First-principles data

Task: estimate the BEEF-vdW result for MoTaSi in P-62m.
Answer: heat of formation -0.53 eV per atom

Q: What does DFT (PBEsol) give for SrCaPt3Zn in R3m (+0.75% uniaxial strain along [1-100]) (remark: without LO-TO splitting)?
A: The ω_max(Γ) is 227 cm-1.